Simulation summary

[PET-OMat-S (machine-learned potential)] orthorhombic HfWO₄ in No. 65 (remark: doubtful: it relaxed to a cell whose proportions differ from the given one's by over 8%): lowest optical phonon at the zone centre (negative if imaginary) = -367.0 cm⁻¹
[DFT (PBE)] monoclinic InAlO₃ in No. 9: lowest optical phonon at the zone centre (negative if imaginary) = 100.3 cm⁻¹
[PET-OMat-S (machine-learned potential)] trigonal HfWC in No. 156: lowest optical phonon at the zone centre (negative if imaginary) = 120.5 cm⁻¹
[PET-MAD-S 1.6 (machine-learned potential)] rhombohedral Y₂ScInN₄ in No. 160: lowest optical phonon at the zone centre (negative if imaginary) = 94.58 cm⁻¹
[MACE-MPA-0 (machine-learned potential)] monoclinic Fe₃Ni₂ in No. 12: lowest optical phonon at the zone centre (negative if imaginary) = 115.8 cm⁻¹
[DFT (PBEsol)] In3Ga2P2As3 in R3m: lowest optical phonon at the zone centre (negative if imaginary) = 35.32 cm⁻¹
[DFT (PBE)] monoclinic Zn₄S₂SeTe in No. 8: lowest optical phonon at the zone centre (negative if imaginary) = 51.52 cm⁻¹
[PET-OMat-S (machine-learned potential)] orthorhombic La₂PtAu in No. 38: lowest optical phonon at the zone centre (negative if imaginary) = 57.44 cm⁻¹